DFT results

Q: What does r²SCAN+U give for CdCl6KNp [P-31c]?
A: The net magnetic moment μ is 0.44 μB/atom.

Task: estimate the r²SCAN+rVV10 result for Ag2MnSe4Sn [Pmn21].
Answer: net magnetic moment μ 0.00 μB/atom

Task: estimate the r²SCAN+rVV10 result for K2Mn2C12O12·2H2O [P21/c].
Answer: net magnetic moment μ 0.00 μB/atom

Q: What does r2SCAN meta-GGA give for Ca2InIrO6 [P21/c]?
A: The net magnetic moment μ is 0.00 μB/atom.

Task: estimate the r²SCAN+U result for Ba2YCr2F11 [P32].
Answer: net magnetic moment μ 0.50 μB/atom

Q: What does r2SCAN meta-GGA give for CrMo2V5 [Pbam]?
A: The net magnetic moment μ is 0.00 μB/atom.

Task: estimate the r2SCAN meta-GGA result for Co5W [P-62m].
Answer: net magnetic moment μ 1.07 μB/atom

Q: What does r2SCAN meta-GGA give for BaCa3Rh [Pm-3m]?
A: The net magnetic moment μ is 0.00 μB/atom.

Q: What does r2SCAN meta-GGA give for Al2BaIrZn [P4/mmm]?
A: The net magnetic moment μ is 0.09 μB/atom.

Q: What does r2SCAN meta-GGA give for BaAg2In [R-3m]?
A: The net magnetic moment μ is 0.07 μB/atom.

Task: estimate the r²SCAN+rVV10 result for C14H14CoN2O4 [P-1].
Answer: net magnetic moment μ 0.00 μB/atom

Task: estimate the r²SCAN+U result for Br6I2In3U [C2/m].
Answer: net magnetic moment μ 0.00 μB/atom

Q: What does r²SCAN+rVV10 give for KMnTe3V [P21/m]?
A: The net magnetic moment μ is 0.00 μB/atom.

Q: What does r²SCAN+U give for In2MoO8Sb [Cmmm]?
A: The net magnetic moment μ is 0.00 μB/atom.

Q: What does r2SCAN meta-GGA give for trichromium dicarbide (Cr3C2) [Cmcm]?
A: The net magnetic moment μ is 0.00 μB/atom.

Task: estimate the r2SCAN meta-GGA result for VCrRu [P3m1].
Answer: net magnetic moment μ 0.33 μB/atom

Task: estimate the r2SCAN meta-GGA result for Al9GdNi3 [R32].
Answer: net magnetic moment μ 0.00 μB/atom

Task: estimate the r²SCAN+U result for CoF6Np [C2/m].
Answer: net magnetic moment μ 0.00 μB/atom

Task: estimate the r²SCAN+U result for Ba3Fe2O9Ti [P-3m1].
Answer: net magnetic moment μ 0.20 μB/atom

Q: What does r²SCAN+U give for CoCrO12V4 [P1]?
A: The net magnetic moment μ is 0.06 μB/atom.

Task: estimate the r²SCAN+U result for AgCu2GeF8 [P-1].
Answer: net magnetic moment μ 0.08 μB/atom

Q: What does r²SCAN+U+rVV10 give for FeUBr6 [C2/m]?
A: The net magnetic moment μ is 0.00 μB/atom.

Task: estimate the r²SCAN+U+rVV10 result for Co5MgMnO12 [P1].
Answer: net magnetic moment μ 0.00 μB/atom

Q: What does r2SCAN meta-GGA give for Cs2IrK2O6 [C2/m]?
A: The net magnetic moment μ is 0.00 μB/atom.